formula; case; method; remark; result
reaction Ru(C6H6)(chd)* → Ru(C6H6)* + chd* on Al-terminated RuAl(100) precovered with 1.9 CH3CH(CH2)CH3 per nm²; 1.61 nm² cell, chd: 1,3-cyclohexadiene; rev-vdW-DF2; "this method missed its lab check on clean surfaces' barriers; no saddle, and the path may rise further"; "energy barrier of the proposed pathway from the adsorbed reactant 3.03 eV; energy of the highest point on the proposed path relative to the gas-phase reactant 2.25 eV"
reaction Hf(CH3)2(Cp)* → Hf(CH3)2* + (Cp)* on Hf/N-terminated HfN(100); -; optB88-vdW//rev-vdW-DF2; "the same calculation in rev-vdW-DF2 missed its lab check; a much lower path may exist; no saddle, and the path may rise further"; energy barrier of the proposed pathway from the adsorbed reactant 1.95 eV
decomposition of surface-bound RuOF4 to surface-bound RuOF3 and F on Ru(0001) with 4.9 coadsorbed C2H5 per nm²; slab cell with a surface area of 1.02 nm²; optB88-vdW//rev-vdW-DF2; "the same calculation in rev-vdW-DF2 missed its lab check on clean surfaces' barriers; the layer has a lower arrangement that the search missed; the layer rearranges into a higher form than its reference, and a lower one may exist; the search may have missed a lower arrangement of the layer; the barrier may be far too high, as the top wasn't joined to the reactant; no saddle, as the path falls straight to the products"; energy barrier of the proposed pathway from the adsorbed reactant 0.34 eV
the reaction MoH2Cp2* → MoHCp2* + H* on Mo(321) precovered with 10.8 NH per nm²; 1.67 nm² cell; r2SCAN+rVV10//rev-vdW-DF2; "the same calculation in rev-vdW-DF2 missed its lab check on clean surfaces' barriers; a pose with a barely broken bond is lower; an adsorbed state may be short-lived; no saddle, as the path falls straight to the products; the top lies below the separated reactants or products"; energy barrier of the proposed pathway from the adsorbed reactant -0.27 eV
surface reaction BCl2_ads → BCl_ads + Cl_ads on single-crystal Rh(100); -; rev-vdW-DF2; "this method missed its lab check; no saddle was found on the path"; energy barrier of the proposed pathway from the adsorbed reactant 0.26 eV
CF2C(O)CC(CF)O* → CC(O)CC(CF2)O* + F* step on the (001) face of Al/Cu-terminated η2-CuAl, indexed with b < c < a; -; rev-vdW-DF2; "this method missed its lab check; no saddle, as the path falls straight to the products"; energy barrier of the proposed pathway from the adsorbed reactant 0.06 eV
the reaction SiBr3N(CH3)2* → SiBr2N(CH3)2* + Br* on Si/Ti-terminated C54-TiSi2(131) (axes a < b < c); -; rev-vdW-DF2; "this method missed its lab check; no saddle was found on the path"; "energy barrier of the proposed pathway from the adsorbed reactant 0.03 eV; energy of the highest point on the proposed path relative to the gas-phase reactant -1.33 eV"